[vdW-DF2] rhombohedral Ca2HgZnS4 in R3m: formation energy = -1.53 eV/atom
[LDA] cubic Co2Al3Si in Pn-3m: formation energy = -0.42 eV/atom
[optB88-vdW] rhombohedral LaPdCuZn in R3m: formation energy = -0.52 eV/atom
[MS2] orthorhombic Ta2RuAl in Immm: formation energy = -0.34 eV/atom
[r²SCAN] monoclinic Cu3InGa2Te6 in Cm: formation energy = -0.30 eV/atom
[PET-OMat-S (machine-learned potential)] orthorhombic Mg2CuGa3 in Pmm2: formation energy = -0.13 eV/atom
[PET-OMAD-S (machine-learned potential)] orthorhombic Ag2ZnGeS2Te2 in Fmm2: formation energy = -0.20 eV/atom
[GGA-PBEsol] orthorhombic TaZr3 in Pmm2: formation energy = 0.13 eV/atom
[mBEEF] cubic ScIrSn in F-43m: formation energy = -0.78 eV/atom
[PET-MAD-S 1.6 (machine-learned potential)] trigonal Sn3S3Se2Te in P3m1 (remark: doubtful: it includes the strain energy of another functional's geometry): formation energy = -0.38 eV/atom
[r²SCAN] cubic Ca3InO in Pm-3m: formation energy = -1.58 eV/atom
[HSE] W2S3Se in Imm2: formation energy = -0.56 eV/atom
[PET-MAD-S 1.6 (machine-learned potential)] SnGe9Si2 in P3m1: formation energy = 0.05 eV/atom
[r²SCAN] Ru4Al3Ga in Im-3m: formation energy = -0.63 eV/atom
[GGA-PBEsol] orthorhombic NbPd2 in Immm: formation energy = -0.46 eV/atom
[GGA-PBEsol] hexagonal BaZrO3 in P6_3/mmc: formation energy = -3.32 eV/atom; vs measured: BaZrO3 (cubic, Pm-3m): formation enthalpy -1769 kJ/mol (298 K)
[r²SCAN] rhombohedral Zn2HgO3 in R-3m: formation energy = -1.14 eV/atom
[r²SCAN] monoclinic Sb2O2S in C2/c: formation energy = -0.91 eV/atom
[BEEF-vdW] hexagonal Ti3Fe2Ga3 in P-62m: formation energy = -0.37 eV/atom
[OFR2] tetragonal W4MoAl in P4/mmm: formation energy = 0.10 eV/atom
[HSE] orthorhombic Li2MgBr4 in Cmmm: formation energy = -1.71 eV/atom
[r²SCAN] hexagonal Mg2PtZn in P6_3/mmc: formation energy = -0.58 eV/atom
[mBEEF] monoclinic KTlS in P2_1/m: formation energy = -0.86 eV/atom
[vdW-DF2] monoclinic SrCaSn2Te4 in P2/m: formation energy = -1.02 eV/atom
[LDA+SOC] trigonal InAl4BAs6 in P3m1 (remark: doubtful: it includes the strain energy of another functional's geometry): formation energy = -0.20 eV/atom
[r²SCAN] rhombohedral LaScPS in R3m: formation energy = -2.04 eV/atom
[r²SCAN] hexagonal Zr3Ta3SiAs2 in P-62m: formation energy = -0.77 eV/atom
[r²SCAN] tetragonal Sr3PtO4 in I4/mmm (remark: doubtful: two programs disagree under PBEsol): formation energy = -2.38 eV/atom
[r²SCAN] tetragonal CaCu2P4 in I4/mmm: formation energy = -0.38 eV/atom
[mBEEF] tetragonal ZnPt2Ga in I4/mmm: formation energy = -0.65 eV/atom
[GGA-PBEsol] tetragonal YZn2Ga2 in I4/mmm: formation energy = -0.45 eV/atom
[HSE] tetragonal Ti4W in I4/m: formation energy = 0.08 eV/atom